Task: estimate the HISS result for the RbHgF$_{2}$Br(110) surface (P2$_{1}$/m, no. 11) (11.7 Å thick).
Answer: electron affinity χ 3.60 eV

Q: What does HSE06 give for the ordered Mg$_{0.25}$Cd$_{0.75}$S$_{0.5}$Te$_{0.5}$(010) surface (Cm, no. 8) (6.5 Å thick)?
A: The electron affinity χ is 3.43 eV.

Q: What does r2SCAN+D4 give for the ordered Cd$_{0.2}$Zn$_{0.8}$Te(010) surface (Cm, no. 8) (4.3 Å thick)?
A: The electron affinity χ is 2.87 eV.

Task: estimate the sX-LDA result for the (100) surface of CdHgS2 (Pna21) (10.8 Å film).
Answer: electron affinity χ 4.76 eV

Task: estimate the r2SCAN+D3(BJ) result for a 2D form of ordered PtS$_{1.5}$Se$_{0.5}$ (P2$_{1}$/m, no. 11) (number of layers: 1).
Answer: electron affinity χ 4.53 eV

Task: estimate the PBEsol result for the TlIn$_{4}$I$_{5}$(100) surface (Immm, no. 71) (7.2 Å thick).
Answer: electron affinity χ 3.63 eV

Q: What does PBEsol give for the (010) surface of Ag3MnF7 (Cm) (10.6 Å film)?
A: The electron affinity χ is 5.21 eV.

Q: What does rVV10 give for a 2D form of MgBi$_{2}$F$_{12}$ (P$\bar{1}$, no. 2) (number of layers: 1)?
A: The electron affinity χ is 8.21 eV.

Q: What does LDA give for the ordered In$_{0.5}$GaAl$_{0.5}$Se$_{3}$(110) surface (C2/c, no. 15) (8.4 Å thick)?
A: The electron affinity χ is 4.77 eV.

Q: What does MS0 give for the (010) surface of Ag2CdSiS3Se (Cm) (11.7 Å film)?
A: The electron affinity χ is 4.28 eV.

Q: What does HSE06 give for the Ca$_{2}$Pb(100) surface (Pnma, no. 62) (14.7 Å thick)?
A: The electron affinity χ is 2.30 eV.

Q: What does HISS give for a 2D form of ordered Sn$_{0.5}$Ge$_{0.5}$Se (P2$_{1}$/m, no. 11) (2-layer)?
A: The electron affinity χ is 3.41 eV.

Task: estimate the PBEsol result for the Bi$_{3}$InSe$_{6}$(010) surface (P2$_{1}$/m, no. 11) (4.1 Å thick).
Answer: electron affinity χ 4.40 eV

Task: estimate the r2SCAN result for the (10-10) surface of Pb2SnS2Te (P-3m1) (11.1 Å film) (remark: doubtful: the cell's symmetry or starting geometry may have kept it from a lower structure).
Answer: electron affinity χ 3.89 eV

Q: What does HSEsol give for the BeP$_{2}$(001) surface (P4$_{1}$2$_{1}$2, no. 92) (12.7 Å thick)?
A: The electron affinity χ is 3.87 eV.

Task: estimate the HISS result for a 2D form of Sb$_{6}$SSe$_{3}$Te$_{5}$ (Cm, no. 8) (2-layer) (remark: doubtful).
Answer: electron affinity χ 4.38 eV

Q: What does MS-B86bl give for the (001) surface of LaAs2 (P21/c) (15.2 Å film)?
A: The electron affinity χ is 3.11 eV.

Task: estimate the PBEsol result for the ordered Cd$_{0.6}$Zn$_{0.4}$S$_{0.6}$Se$_{0.4}$(100) surface (Imm2, no. 44) (4.0 Å thick).
Answer: electron affinity χ 3.68 eV

Q: What does LDA give for the (100) surface of KAuCl2 (C2/m) (12.2 Å film)?
A: The electron affinity χ is 3.11 eV.

Task: estimate the HSE06 result for the Rb$_{2}$CoO$_{3}$(001) surface (Cmce, no. 64) (13.0 Å thick) (remark: not the ground state; doubtful: the cells may be in different spin or electronic states, so their differences needn't come from the stated change).
Answer: electron affinity χ 2.74 eV

Task: estimate the TM result for a thin film exposing the (110) face of K$_{2}$Li$_{2}$SnTe$_{4}$ (thickness: approx. 9 Å, indexing: ordered cell, substitution: S for outermost Te).
Answer: electron affinity χ 3.65 eV

Task: estimate the HISS result for the (100) surface of FrK2NbO4 (I-42m) (6.5 Å film).
Answer: electron affinity χ 1.49 eV

Task: estimate the LDA result for the Cs$_{2}$GeBr$_{6}$(111) surface (Fm$\bar{3}$m, no. 225) (12.3 Å thick).
Answer: electron affinity χ 5.11 eV

Task: estimate the LDA result for the (10-10) surface of CsIBr2 (R-3m) (14.8 Å film).
Answer: electron affinity χ 4.24 eV